When hexagonal Mg₂CeCu₉ [#194] (-2% biaxial strain in the (11-20) plane) is calculated with r²SCAN, the density of states within about 0.4 eV of the Fermi level is 0.743 states/eV per atom.